| Formula | Symmetry | Case | Method | Remark | Result |
|---|---|---|---|---|---|
| Cd₅HgS₃Te₃ | Cm | biaxial ε_∥ = -0.8%, (001) plane | LAK | - | harmonic average of the effective mass of holes over crystal directions 0.279 m₀ |
| ScIn₃S₆ | R3̄ | biaxial ε_∥ = +1%, (101̄0) plane | r2SCAN | - | harmonic average of the effective mass of holes over crystal directions 0.888 m₀; elastic strain energy 1.627 meV/atom; average in-plane normal stress (+ tensile, − compressive) 1.229 GPa |
| C4H5IN2O | P-1 | -4.5% biaxial strain in the (010) plane, other dimensions held | r2SCAN+D3(BJ)-ATM | - | harmonic average of the effective mass of holes over crystal directions 2.692 m₀; elastic strain energy 5.535 meV/atom; average in-plane normal stress (+ tensile, − compressive) -1.962 GPa |
| NaCuMnSe₂ | Cm | biaxial ε_∥ = +1.6%, (001) plane | PBEsol | doubtful | harmonic average of the effective mass of holes over crystal directions 0.350 m₀ |
| ScHfNO₂ | I2₁2₁2₁ | +2% biaxial strain in (001), no Poisson relaxation | mBJ | - | harmonic average of the effective mass of holes over crystal directions 1.121 m₀ |
| MgAg₂SnS₄ | I222 | - | MGGAC | - | harmonic average of the effective mass of holes over crystal directions 0.617 m₀ |
| MoTe2 | P-6m2 | at 2 GPa | vdW-DF-cx | - | harmonic average of the effective mass of holes over crystal directions 1.865 m₀ |
| W₂MoSe₄Te₂ | P3m1 | +1.5% biaxial strain in (0001), no Poisson relaxation | r2SCAN+D3(BJ) | doubtful | harmonic average of the effective mass of holes over crystal directions 1.106 m₀ |
| ordered PbZr₀.₅Ti₀.₅O₃ | P4/mmm | - | r2SCAN | - | harmonic average of the effective mass of holes over crystal directions 0.473 m₀; median energy of optical excitations 6.098 eV |
| Mg₆Te₅Se | C2/m | shear strain of +3.6% between the [001] and [010] directions | r2SCAN-L | - | harmonic average of the effective mass of holes over crystal directions 0.377 m₀ |
| ordered Al₀.₅Ga₁.₅O₃ | R3 | biaxial ε_∥ = +2%, (0001) plane | PBEsol | - | harmonic average of the effective mass of holes over crystal directions 1.605 m₀; elastic strain energy 10.64 meV/atom; average in-plane normal stress (+ tensile, − compressive) 9.148 GPa |
| AgCd₂GaS₄ | Pmn2₁ | -4.5% biaxial strain in (001), no Poisson relaxation | PBEsol+D3(BJ) | - | harmonic average of the effective mass of holes over crystal directions 0.420 m₀ |
| C₇H₈S | P2₁ | biaxial ε_∥ = +2.4%, (010) plane | LDA | - | harmonic average of the effective mass of holes over crystal directions 5.082 m₀ |
| LiRhS₂ | R3̄m | - | PBEsol | - | harmonic average of the effective mass of holes over crystal directions 1.464 m₀; Hill shear modulus 32.26 GPa; polycrystalline Young's modulus (Hill) 84.34 GPa; C11 165.4 GPa; C12 67.07 GPa |
| Cs₂PdSe₂ | Immm | - | HLE17 | - | harmonic average of the effective mass of holes over crystal directions 1.835 m₀ |
| ordered Mg₀.₆Hg₀.₄Se | I4̄m2 | - | mTASK | - | harmonic average of the effective mass of holes over crystal directions 0.585 m₀ |
| MgTiIrGa | F-43m | - | PBEsol | - | harmonic average of the effective mass of holes over crystal directions 0.708 m₀ |
| ordered AlP₀.₂As₀.₆Sb₀.₂ | Imm2 | using the Ga₅PAs₃Sb cell parameters | HSE06 | doubtful | harmonic average of the effective mass of holes over crystal directions 0.291 m₀ |
| C6H6N2O2Te | P-1 | at 1.5 GPa | r2SCAN+D3(BJ) | doubtful | harmonic average of the effective mass of holes over crystal directions 1.867 m₀ |
| CdH₂ | Pbcn | - | PBEsol | - | harmonic average of the effective mass of holes over crystal directions 0.389 m₀; Hill shear modulus 19.91 GPa; polycrystalline Young's modulus (Hill) 53.62 GPa; Poisson's ratio (Hill) 0.346; longitudinal wave speed c_L in a polycrystal 3.883 km s⁻¹; polycrystalline transverse sound velocity 1.882 km s⁻¹ |
| Ca₂HfO₄ | I4/mmm | - | LDA | - | harmonic average of the effective mass of holes over crystal directions 1.341 m₀ |
| Cs4NiPtSe4 | Cm | - | TASK | - | harmonic average of the effective mass of holes over crystal directions 2.704 m₀ |
| Ba2MgF6 | I4/mmm | - | PBEsol | doubtful | harmonic average of the effective mass of holes over crystal directions 2.363 m₀ |
| scandium niobate (ScNbO₄) | P4̄m2 | - | MGGAC | - | harmonic average of the effective mass of holes over crystal directions 1.317 m₀ |
| Tl₂SeCl₄Br₂ | I4/mmm | biaxial ε_∥ = -3%, (001) plane | SCAN | doubtful | harmonic average of the effective mass of holes over crystal directions 1.757 m₀ |
| Cd₆ZnS₂Se₅ | R3m | biaxial ε_∥ = -1.2%, (0001) plane | r2SCAN | - | harmonic average of the effective mass of holes over crystal directions 0.306 m₀; elastic strain energy 2.545 meV/atom; average in-plane normal stress (+ tensile, − compressive) -1.112 GPa |
| C7H6N2 | P21 | at 1.5 GPa | rVV10 | - | harmonic average of the effective mass of holes over crystal directions 4.748 m₀ |
| C₂N₄O₄S₃ | C2/c | under 1.5 GPa | rVV10 | - | harmonic average of the effective mass of holes over crystal directions 2.727 m₀ |
| Cs₂Na₂ZrSe₄ | C222 | - | r2SCAN | - | harmonic average of the effective mass of holes over crystal directions 1.430 m₀ |
| CaSe₂ | C2/c | - | TM | doubtful | harmonic average of the effective mass of holes over crystal directions 1.054 m₀ |
| C4H12F4O2S2Pb2 | P-1 | at 4.5 GPa | r2SCAN+rVV10+SOC | - | harmonic average of the effective mass of holes over crystal directions 3.140 m₀ |
| Cs5AuO2Te | P4/mmm | +1.5% uniaxial strain along [001] | SCAN+rVV10 | doubtful | harmonic average of the effective mass of holes over crystal directions 1.949 m₀ |